First-principles data

1. Fe4Pt3Ni2 (space group C2/m): PBEsol+DMFT largest local d moment surviving at long times in the paramagnet 2.407 Bohr magnetons, maximum short-time (τ = 0) d-shell moment 2.706 Bohr magnetons
2. Ni3HgAl2 (space group P4/mmm): PET-OMat-S (machine-learned potential) atomic volume 13.2 Å3/atom
3. MnCr2SiSe6 (space group R3), +2% biaxial strain in the (0001) plane, other dimensions held: MACE-MPA-0 (machine-learned potential) strain energy 7.786 meV atom⁻¹, ⟨σ∥⟩ (tension positive) 2.925 GPa
4. Pt5SSe4Te5 (space group P3m1), +0.5% biaxial strain in the (0001) plane: r2SCAN+D3(BJ) DOS within ~0.4 eV of EF 0.338 states/eV per atom, strain energy 0.612 meV atom⁻¹, ⟨σ∥⟩ (tension positive) 0.895 GPa
5. TaW3Se6Te2 (space group P-6m2): r2SCAN+D3(BJ) unit cell dimension a 3.352 Å, lattice parameter c 27.00 Å, D_calc 9.237 g/cm^3, ⟨dNN⟩ 2.601 Å
6. neon (space group Im-3m), under an applied pressure of 1.5 GPa: r2SCAN+rVV10 atomic volume 13.7 Å3/atom
7. Sr2AuP (space group R3m), in the unit cell of Ba2AuP: r2SCAN+D4 (remark: doubtful) hole effective mass (harmonic mean over directions) 1.653 m0
8. CaGa2Te4 (space group Cccm): PET-OMat-S (machine-learned potential) atomic volume 32.3 Å3/atom